Computed values

## the reaction SiF2* → SiF* + F* on Si-terminated tetragonal MoSi2(112)
optB88-vdW//rev-vdW-DF2 results
remark: the same calculation in rev-vdW-DF2 missed its lab check; the surface itself rearranges
transition-state energy relative to the adsorbed reactant: 0.72 eV
transition-state energy referenced to the vapor-phase reactant: -1.05 eV

## antipolar ZrO2, orthorhombic, SG 61 (Pbca), in-plane lattice fixed to the polar phase's (111) plane at +1% biaxial strain, most stable orientation of this phase
HSE06 on r2SCAN+rVV10 geometries results
remark: not checked against measurements
energy relative to the polar orthorhombic Pca2_1 film: -1.0 meV per formula unit

## amorphous In-Ga-Zn oxide (In:Ga:Zn = 5:1:3), O atom (bonded to 4 In at 2.12 to 2.17 Å), defect-free, quenched sample 4
HSE06 on r2SCAN geometries results
remark: such values missed their lab check; a learned potential made the glass
¹⁷O quadrupolar coupling constant C_Q: -1.44 MHz

## zinc-blende GeSi [F-43m], interstitial O, with the pure elements as reservoirs
rev-vdW-DF2 with HSE06 band edges results
remark: a lower state may be missing; not checked against measurements
defect formation energy E^f for a mid-gap Fermi level: -1.95 eV
favored charge state for the Fermi level at the gap center: 0.00 e

## the reaction SiCl3N(CH3)2* → N(CH3)2* + SiCl3* on Si-terminated MnP-type RhSi(011) (axes b < a < c)
rev-vdW-DF2 results
remark: this method missed its lab check; further bonds break past the saddle
transition-state energy relative to the adsorbed reactant: 0.46 eV
transition-state energy referenced to the vapor-phase reactant: -0.55 eV

## amorphous ternary oxide containing indium and zinc in a mole ratio of 2 to 1, O atom (bonded to 2 In and 1 Zn at 1.91 to 2.12 Å), undefected host, quenched structure no. 1
r2SCAN with semicore states results
remark: such values missed their lab check; a learned potential made the glass
¹⁷O quadrupolar coupling constant C_Q: 4.51 MHz

## MoH2(cyclo[C(CHCH3)CHCHCHCH])(EtCp) adsorbed on Mo(110)
r2SCAN+rVV10//rev-vdW-DF2 results
remark: the same calculation in rev-vdW-DF2 missed its lab check
E_form (ref. Mo(s), CH4(g), H2(g)): 10.38 eV

## amorphous InGaZnO4 (a-InGaZnO4), O atom (neighbours Ga at 1.90 Å (which has 4 O), Zn at 2.04 Å (5 O), Zn at 2.12 Å (5 O), In at 2.17 Å (6 O)), defect-free, melt-quenched sample 5, broadened by 1 eV, energy scale aligned to the experimental peak of ZnO
r2SCAN with a full core hole results
remark: not checked against measurements; a learned potential made the glass
oxygen K-edge photoabsorption cross section at peak 1 of 3: 1.26 Mb
O K-edge absorption cross section at the 2nd of 3 peaks: 0.79 Mb
O K-edge XANES peak cross-section (peak 3 of 3): 0.66 Mb

## Cu [Fm-3m], Si-Cl pair (Si on Cu's site and Cl on Cu's site), 108-site supercell
PBEsol on rescaled r2SCAN geometries results
remark: not checked against measurements; only an order of magnitude, with no vibrational entropy
log10 of the equilibrium association constant K = [XY]/([X][Y]) in dilute solution at 100 °C (pair and free-solute concentrations per host atom): 1.5
log10 of the equilibrium association constant K = [XY]/([X][Y]) in dilute solution at 400 °C (pair and free-solute concentrations per host atom): 1.2

## TiSi2 [Fddd], Au on Si's site, rich limits set by the pure elements or spontaneous vacancies, ignoring other compounds
RPBE on r2SCAN geometries results
remark: not checked against measurements
solution energy of Au under Ti-rich conditions, relative to bulk Au: 0.84 eV
solution energy of Au under Si-rich conditions, relative to bulk Au: 1.62 eV

## MFM capacitor at V = 0 (film: Pca21 Hf0.5Zr0.5O2 (111), both electrodes: Ru (0001)), 6 cation planes thick, ordered alloy, hcp Ru strained to fit the film, abrupt single-domain model, polarization counted from cubic fluorite, with Al in place of all the outermost cations and 1/2 O removed for each outermost cation at its top interface, polarized toward the top interface
RPBE on r2SCAN+rVV10 geometries results
remark: the same calculation in HSE06 missed its lab check
EC − EF at the interface that the polarisation points away from: 1.61 eV
n-type Schottky barrier with polarisation pointing towards the interface: 1.64 eV
depth of the valence-band maximum below the electrode Fermi level (P away from the interface): 2.55 eV
hole SBH at the interface on the head side of the polarization vector: 2.52 eV

## a-Si3N4 surface bearing 4.3 NH2 groups and 4.3 NH groups per nm², reaction Ru(tmm)(CO)3 → Ru(tmm)(CO)2* + CO (Ru(tmm)(CO)3 = tricarbonyl(trimethylenemethane)ruthenium), 1.16 nm² of surface per supercell
r2SCAN+rVV10 results
remark: one patch of a glass that a learned potential made; the slab has a lower form
dTS(Ru–N) of the bond formed in the reaction: 2.79 Å
Ru–C separation at the saddle point for the bond that breaks: 2.59 Å
lower bound on the magnitude of the imaginary vibrational frequency at the transition state: 131 1/cm
zero-point energy correction to the transition-state energy relative to the separated reactants: -0.03 eV

## gas-phase dissociative electron attachment e⁻ + PMe2(OSiMe3) → PMe2⁻ + OSiMe3
ωB97M-V//ωB97X-D3(BJ) results
remark: not checked against measurements
minimum energy thermochemically required for the reaction at 0 K: 3.73 eV

## conversion of the ring species cyclo[C(CH2CH3)CH2CH2CH2CHCH]* to cyclo[C(CH2CH3)CH2CH2CHCHCH]* with release of H* onto Ru(10-15)
harmonic transition-state theory on r2SCAN+rVV10//rev-vdW-DF2 results
remark: the same calculation in rev-vdW-DF2 missed its lab check on barriers
200 °C forward rate constant, log10(k/s⁻¹): 10.4
300 °C forward rate constant, log10(k/s⁻¹): 11.0
400 °C forward rate constant, log10(k/s⁻¹): 11.4
log10 kb (s⁻¹ per site, unit coverages) at 300 °C: 5.8

## MFM capacitor at V = 0 (film: Pca21 Hf0.5Zr0.5O2 (001), both electrodes: Ir (110)), 8 cation planes thick, ordered alloy, fcc Ir strained to fit the film, abrupt single-domain model, polarization counted from cubic fluorite, polarized from bottom to top, with one O vacancy in the outermost layer at the bottom interface, one per 79 Å², neutral cell, planes counted from the interface that the polarization points away from
r2SCAN+rVV10 results
remark: not checked against measurements
mean QTAIM charge of the cations in cation plane 7: 2.67 e
mean QTAIM charge of the cations in cation plane 8: 2.44 e

## amorphous ternary oxide containing indium and zinc in a mole ratio of 1 to 5, O atom (bonded to 1 In and 3 Zn; 3.08 Å from the defect) at an O vacancy holding one H (charge -1; as H on metal; the missing O was bonded to 4 Zn; nearest metals Zn at 1.8 Å, Zn at 1.9 Å, Zn at 2.1 Å, Zn at 2.7 Å and Zn at 3.1 Å)
r²SCAN results
remark: such values missed their lab check; a learned potential made the glass; it may ionize in a larger cell; metals trap two of the electrons, and in HSE06 such forms are almost never as stable as charge +1
¹⁷O quadrupolar coupling constant C_Q: 5.71 MHz
asymmetry parameter η of the electric field gradient tensor: 0.22

## gas-phase dissociative electron attachment e⁻ + MeCpH → C5H5 (SMILES [C]1=CC=CC1) + CH3⁻, parent molecule: 1-methylcyclopentadiene
PBE0-D3(BJ)//ωB97X-D3(BJ) results
remark: not checked against measurements
minimum energy thermochemically required for the reaction at 0 K: 4.61 eV

## Ta in place of one Al atom in the top plane of the Al-terminated RuAl(100) surface
BEEF-vdW on rescaled rev-vdW-DF2 geometries results
remark: the same calculation in rev-vdW-DF2 missed its lab check on pure metals
substitutional formation energy E_form (Ta supplied by solid tantalum, Al removed to solid aluminum): 1.01 eV
segregation energy E_seg with respect to the same type of site at a depth of 5.8 Å (negative if this site is favoured): 1.44 eV

## 4H-silicon carbide, interstitial Fe (Fe(i)), in the lowest-energy configuration along its migration path
HSE results
remark: a rival form or path lies close; the supercell may bias an open shell's anisotropy; not checked against measurements
lowest principal value of the defect elastic dipole, q = +2, Fermi energy at the valence-band maximum (expansion positive): -1.8 eV
middle of the three eigenvalues of the elastic dipole P, charge state q = +2, Fermi level pinned at the VBM, P > 0 for expansion: 11.8 eV
maximum eigenvalue of the elastic dipole tensor Pij for q = +2 and EF = E_VBM (positive = expansive): 11.8 eV

## phosphosilicate glass with one P to eight Si (modelled as Si32P4O74), one He atom, at one cell's lowest site, centred 2.97 Å from the nearest atom of the undisturbed glass, closest contact He to O 2.98 Å, at rest
r2SCAN+rVV10 results
remark: the glass is a bond-switching model
Bader charge on He: -0.01 e
max. glass-atom displacement: 0.02 Å
ΔE_strain of the amorphous host: 0.00 eV

## amorphous Si2N2O with 1.7 NH2, 3.4 OH and 3.4 NH per nm², SiH4 adsorbed, 1.18 nm² cell
ωB97M-V//r2SCAN+rVV10 results
remark: not checked against measurements; one patch of a glass that a learned potential made; the slab has a lower form
molecular E_ads, negative for exothermic adsorption: -0.34 eV

## α-cristobalite SiO2(101) surface with 4.9 single silanol groups per nm², Cl atom (in Cl3HfMgO; bonded to Hf; accepting an H bond from O; one of 2 alike) of the adsorbed product of the step Mg-O-H* + HfCl4 → Mg-O-HfCl3* + HCl (earlier: MgCp2 binds at O-H and loses Cp as CpH, then H2O replaces the grafted group's Cp with OH, releasing CpH), coverage 0.61 × 10¹⁴ cm⁻²
PBEsol ΔSCF on r2SCAN+rVV10 geometries results
remark: not checked against measurements; the product may have lower forms
ΔBE(Cl 2p3/2) vs. Cl bonded to Hf in HfCl4(g): -1.02 eV

## gaseous AuO, name: gold monoxide
ωB97M-V//ωB97X-D3(BJ) results
O(2p) character of the attached electron's orbital at the anion's equilibrium geometry: 86 %
Au(5d) character of the attached electron's orbital at the anion's equilibrium geometry: 9 %
fraction of the relaxed anion's excess-electron orbital outside the occupied free-atom shells: 5 %
r_rms (added-electron orbital, anion at its optimized geometry): 1.3 Å

## C54 TiSi2(001) under a thin melt-quenched Ru layer, layer of 30 atoms per nm², mean of 2 samples, 157 Å² surface cell, with a the shortest axis and c the longest
r²SCAN results
remark: not checked against measurements; a learned potential made the layer; the bare face reconstructs in this cell; so thin a layer can crystallize, which makes the result depend on the cell
fraction of reflected electrons with conserved in-plane wavevector: 0.49
share of reflected electrons that change band: 0.47

## sixth transition state in the aqueous cleavage of the Si-N bond of SiF2-NH in the ring SiF2NH(SiH2NH)2 (a cluster model of silicon nitride) by acid hydrolysis with H3O⁺, 3 further explicit waters, etchant at 1 mol/L, associative path; at this point: 2 H transfers
B3LYP-D4/C-PCM results
r(Si–N_leaving): 2.014 Å
imaginary-mode frequency νi (magnitude): 478 1/cm

## gas-phase reaction Al(CH3CH(CH2)CH3)2Br → Al(CH3CH(CH2)CH3)(CH3CHCH2)Br + CH3
ωB97M(2)//PBE0-D3(BJ) results
remark: not checked against measurements
molar reaction enthalpy at 298 K: 333.4 kJ/mol

## initially bare TiN(100), after adsorbing 11.2 Cl per nm², 0.71 nm² cell
rev-vdW-DF2//r2SCAN+rVV10 results
remark: a rebuilt layer, which a real surface needn't reach
work function Φ: 6.18 eV
work function change relative to the unmodified surface: 2.99 eV

## interstitial nitrogen in a monoclinic ZrO2(010) stack between TiN(001) electrodes, enriched by 5.5 O per nm², distance to the outermost electrode plane 0.7 Å, interface 1, sheet density 9.2×10¹³ cm⁻²
HSE results
remark: one site in one model; includes a wider rearrangement of the stack; not checked against measurements
defect formation energy for electrons exchanged with the electrode Fermi level, with respect to N2 molecules: 1.08 eV

## bixbyite indium(III) oxide, N replacing O next to interstitial H (N(O)–H(i)), charge +1, spin 1/2, about C1 symmetry, nucleus: In with 5 O at 2.15 to 2.23 Å and 1 N at 2.19 Å, 2.19 Å from the atom with the most spin
HSE results
remark: this charge is never the stable one; the isotropic part lacks core polarization
isotropic hyperfine coupling constant a_iso for ¹¹⁵In: -164 MHz
axial component of the ¹¹⁵In hyperfine tensor, (A∥ − a_iso)/2: -0.92 MHz

## W substituting for Al at the Σ5 (310)[001] symmetric tilt grain boundary in L1_2-Al3Sc, 1 solute atom per 1.06 nm²
r²SCAN results
remark: not checked against measurements
change in Griffith work of interfacial separation per solute atom (Rice-Wang, negative if embrittling), solute kept at the site where cleavage finds it: 1.13 eV
areal change in separation energy caused by the solute, with no solute rearrangement to other sites on the fracture surface: 0.17 J/m²
free surface segregation energy E_seg (bulk Al3Sc substitutional reference, solute not moved from its as-cleaved site, exothermic negative): -0.37 eV

## OH-terminated m-HfO2(-111) (terminal OH: 2.3 nm⁻², bridging OH: 2.3 nm⁻²), Hf atom (in C7H11HfN; bonded to N and 5 C, and to 4 O of the surface) of the adsorbed product of the step O-H* + O-Hf(C5H5)(NMe2)2* → (O)2Hf(C5H5)(NMe2)* + HNMe2 (earlier: HfCp(NMe2)3 binds at O-H and loses NMe2 as HNMe2), coverage 0.76 × 10¹⁴ cm⁻²
HSE06 ΔSCF on r2SCAN+rVV10 geometries results
remark: its lab check passed, but had no case like this; the product may have lower forms; less sure for a transition metal in a compound
Hf 4f7/2 core-level shift with respect to the substrate line: -0.54 eV

## interstitial H in amorphous In-Ga-Zn oxide (In:Ga:Zn = 1:3:6), 154-atom sample no. 4
DD-PBE0 results
remark: a learned potential made the glass; the activation energy is too high, to judge by measurements
macroscopic migration barrier, highest saddle on the easiest long-range path minus deepest-site energy, q = +1: 1.21 eV